DFT results

Compound; Symmetry; System; Method; Lowest zone-center optical phonon frequency (negative if imaginary) [1/cm]
monoclinic GeMoSi; Cm, no. 8; -; MACE-MPA-0 (machine-learned potential); 155.3
GeSe; -; nanosheet, +2.4% uniaxial strain along the shortest lattice vector; PET-OMAD-S (machine-learned potential); 70.19
trigonal CrCuSeTe; P3m1, no. 156; -; MACE-MPA-0 (machine-learned potential); 43.58
monoclinic NbS₄V; P2/m, no. 10; -; PET-OMat-S (machine-learned potential); 105.1
cubic BaO₃Sn; -; -1.5% uniaxial strain parallel to [110]; rigid-ion Morse (force field); 138.0
Ba2ScTaO6; P4/mmm; -; DFT-PBE; -115.4
trigonal ordered Sn₀.₂₅Si₀.₂₅Ge₀.₅; P3m1, no. 156; -; DFT-r2SCAN; 54.71
monoclinic ordered Sn₀.₂₅Ge₀.₇₅Te; C2/m, no. 12; -; PET-OMAD-S (machine-learned potential); -48.32
tetragonal LaNaO₆Sn₂; P4/mmm, no. 123; -; SevenNet-0 (machine-learned potential); -92.41
trigonal GaN₂Sb; P3m1, no. 156; -; DFT-PBE; 68.76
NbPO5; P4/nmm; -3% biaxial strain in the (001) plane; PET-OMat-S (machine-learned potential); -111.4
cubic Mg₃PbS₄; Pm-3m, no. 221; in the Mg₃CdS₄ lattice; PET-OMat-S (machine-learned potential); 59.51